DFT results

We ran LAK on r²SCAN geometries on an O atom (bonded to 1 In, 1 Ga and 2 Zn; 2.95 Å from the defect) at interstitial H (charge -1; as a hydroxyl; nearest metals Zn at 2.4 Å, Zn at 2.4 Å, In at 2.5 Å, Ga at 2.6 Å and In at 2.6 Å) in non-crystalline InGaZnO4 formed by cooling at 270 kelvin per picosecond (remark: such values missed their lab check; a learned potential made the glass; metals trap two of the electrons, and in HSE06 such forms are almost never as stable as charge +1) and found that its quadrupole coupling C_Q of ¹⁷O is -2.26 MHz. We ran HSE06 on r²SCAN geometries on an O atom (bonded to 3 Ga; 3.59 Å from the defect) at interstitial H (charge -1; as H on metal; nearest metals Ga at 1.6 Å, Ga at 1.7 Å, Ga at 2.5 Å, Ga at 2.6 Å and Ga at 3.2 Å) in amorphous Ga2O3 (remark: such values missed their lab check; a learned potential made the glass; usually not the lowest form at this charge) and found that its quadrupole coupling C_Q of ¹⁷O is 5.21 MHz. We ran LAK on r²SCAN geometries on an O atom (bonded to 1 In, 1 Ga and 2 Zn; 2.67 Å from the defect) at an O vacancy (charge +2; the missing O was bonded to 2 In and 1 Ga; nearest metals In at 2.2 Å, Ga at 2.7 Å, Zn at 2.7 Å, In at 2.7 Å and Zn at 3.0 Å) in amorphous In-Ga-Zn oxide (In:Ga:Zn = 2:1:1) (remark: such values missed their lab check; a learned potential made the glass) and found that its quadrupole coupling C_Q of ¹⁷O is -1.49 MHz. We ran r²SCAN with semicore states on an O atom (bonded to 1 In and 2 Zn at 1.87 to 2.09 Å) in a-In–Ga–Zn–O with cation ratio In:Ga:Zn = 1:3:2 (defect-free, melt-quenched sample 5) (remark: such values missed their lab check; a learned potential made the glass) and found that its quadrupole coupling C_Q of ¹⁷O is 4.49 MHz. We ran r²SCAN on an O atom (bonded to 3 In and 1 Zn; 2.93 Å from the defect) at interstitial H (charge -1; as H on metal; nearest metals In at 1.8 Å, In at 2.0 Å, Zn at 3.0 Å, Zn at 3.0 Å and Zn at 3.2 Å) in amorphous In-Ga-Zn oxide (In:Ga:Zn = 1:1:4) (remark: such values missed their lab check; a learned potential made the glass; usually not the lowest form at this charge; includes a lasting rearrangement of the glass) and found that its quadrupole coupling C_Q of ¹⁷O is -2.96 MHz and its field-gradient asymmetry η is 0.56. We ran HSE06 on r²SCAN geometries on an O atom (bonded to 2 In and 1 Zn; 3.66 Å from the defect) at an O vacancy (charge +2; the missing O was bonded to 1 In, 1 Ga and 2 Zn; nearest metals Zn at 2.0 Å, Ga at 2.1 Å, In at 2.3 Å, Zn at 2.8 Å and Zn at 3.0 Å) in a-In–Ga–Zn–O with cation ratio In:Ga:Zn = 5:1:6 (remark: such values missed their lab check; a learned potential made the glass) and found that its quadrupole coupling C_Q of ¹⁷O is 5.42 MHz. When an O atom (bonded to 2 In and 1 Zn at 1.90 to 2.08 Å) in a-In–Ga–Zn–O with cation ratio In:Ga:Zn = 4:2:3 (defect-free, melt-quenched sample 6) is calculated with HSE06 on r²SCAN geometries (remark: such values missed their lab check; a learned potential made the glass), the quadrupole coupling C_Q of ¹⁷O is 6.21 MHz. We ran HSE06 on r²SCAN geometries on an O atom (bonded to 2 Ga and 1 Zn; to 2 Ga and 2 Zn without the defect; 3.72 Å from the defect) at interstitial H (charge +1; as a hydroxyl; nearest metals Ga at 2.3 Å, Ga at 2.4 Å, Zn at 2.4 Å, Ga at 2.7 Å and Ga at 2.8 Å) in amorphous ternary oxide containing gallium and zinc in a mole ratio of 5 to 1 (remark: such values missed their lab check; a learned potential made the glass) and found that its quadrupole coupling C_Q of ¹⁷O is -5.73 MHz. When an O atom (bonded to 2 In, 1 Ga and 1 Zn; 2.60 Å from the defect) at an O vacancy (charge 0; the missing O was bonded to 3 In and 1 Ga; nearest metals In at 1.3 Å, Ga at 2.0 Å, In at 2.4 Å, In at 2.5 Å and Zn at 3.1 Å) in a-In–Ga–Zn–O with cation ratio In:Ga:Zn = 1:2:1 is calculated with LAK on r²SCAN geometries (remark: such values missed their lab check; a learned potential made the glass), the quadrupole coupling C_Q of ¹⁷O is 1.20 MHz. When an O atom (bonded to 3 In; to 3 In and 1 Ga without the defect; 2.21 Å from the defect) at an O vacancy (charge +2; the missing O was bonded to 4 In; nearest metals In at 2.0 Å, In at 2.3 Å, In at 2.4 Å, In at 2.4 Å and Ga at 3.3 Å) in a-In–Ga–Zn–O with cation ratio In:Ga:Zn = 3:1:2 is calculated with LAK on r²SCAN geometries (remark: such values missed their lab check; a learned potential made the glass; includes a lasting rearrangement of the glass), the quadrupole coupling C_Q of ¹⁷O is 4.02 MHz. When an O atom (bonded to 1 In, 1 Ga and 1 Zn; 3.89 Å from the defect) at interstitial H (charge +1; as a hydroxyl; nearest metals Zn at 2.3 Å, Zn at 2.5 Å, In at 2.7 Å, Ga at 2.9 Å and Ga at 3.0 Å) in amorphous In-Ga-Zn oxide (In:Ga:Zn = 2:2:1) is calculated with LAK on r²SCAN geometries (remark: such values missed their lab check; a learned potential made the glass; includes a lasting rearrangement of the glass), the quadrupole coupling C_Q of ¹⁷O is 3.63 MHz. We ran r²SCAN with semicore states on an O atom (bonded to 2 In and 2 Zn at 1.97 to 2.36 Å) in a-In–Ga–Zn–O with cation ratio In:Ga:Zn = 2:1:3 (defect-free, melt-quenched sample 1) (remark: such values missed their lab check; a learned potential made the glass) and found that its quadrupole coupling C_Q of ¹⁷O is 2.59 MHz. When an O atom (bonded to 3 In and 1 Ga; 3.29 Å from the defect) at interstitial H (charge -1; as a hydroxyl; nearest metals In at 2.6 Å, In at 2.8 Å, In at 2.8 Å, In at 2.9 Å and Ga at 3.0 Å) in amorphous ternary oxide containing indium and gallium in a mole ratio of 3 to 1 is calculated with r²SCAN (remark: such values missed their lab check; a learned potential made the glass; the structure isn't a minimum in HSE06; it may ionize in a larger cell; metals trap two of the electrons, and in HSE06 such forms are almost never as stable as charge +1; includes a lasting rearrangement of the glass), the quadrupole coupling C_Q of ¹⁷O is -2.56 MHz and the field-gradient asymmetry η is 0.63. We ran r²SCAN on an O atom (bonded to 1 In and 3 Zn; 2.89 Å from the defect) at an O vacancy (charge +2; the missing O was bonded to 1 In and 3 Zn; nearest metals Zn at 2.3 Å, Zn at 2.3 Å, Zn at 2.5 Å, In at 2.5 Å and Zn at 3.0 Å) in amorphous In-Zn oxide (In:Zn = 1:1) (remark: such values missed their lab check; a learned potential made the glass) and found that its quadrupole coupling C_Q of ¹⁷O is 2.21 MHz and its field-gradient asymmetry η is 0.89. When an O atom (bonded to 2 In and 1 Ga at 1.82 to 2.11 Å) in a-In–Ga–Zn–O with cation ratio In:Ga:Zn = 2:1:2 (defect-free, melt-quenched sample 4) is calculated with r²SCAN with semicore states (remark: such values missed their lab check; a learned potential made the glass), the quadrupole coupling C_Q of ¹⁷O is 4.81 MHz. We ran r²SCAN with semicore states on an O atom (bonded to 3 In and 1 Zn at 1.97 to 2.31 Å) in a-In–Ga–Zn–O with cation ratio In:Ga:Zn = 1:1:2 (defect-free, melt-quenched sample 5) (remark: such values missed their lab check; a learned potential made the glass) and found that its quadrupole coupling C_Q of ¹⁷O is -2.16 MHz. When an O atom (bonded to 1 In and 2 Zn; 3.24 Å from the defect) at an O vacancy holding one H (charge -1; as H on metal; the missing O was bonded to 1 In and 3 Zn; nearest metals Zn at 2.0 Å, Zn at 2.1 Å, Zn at 2.4 Å, In at 2.5 Å and Zn at 3.1 Å) in amorphous ternary oxide containing indium and zinc in a mole ratio of 1 to 3 is calculated with LAK on r²SCAN geometries (remark: such values missed their lab check; a learned potential made the glass; it may ionize in a larger cell; metals trap two of the electrons, and in HSE06 such forms are almost never as stable as charge +1; includes a lasting rearrangement of the glass), the quadrupole coupling C_Q of ¹⁷O is 3.88 MHz.